- antiparallel bilayer of BN in Ab Ac stacking, stacking listed bottom to top, anions in uppercase: r2SCAN+rVV10 (remark: not checked against measurements) energy relative to Ab Ba stacking 24.63 meV per unit cell, perpendicular distance between facing atomic planes of neighbouring layers 3.544 angstrom